DFT results

When the gas-phase protolysis TiBr4 + CH3CH(CH3)OH → Ti(CH3CH(CH3)O)Br3 + HBr is calculated with ωB97X-D3(BJ), the ΔS of reaction at 1 bar and 298 K is -11.7 J/(mol K).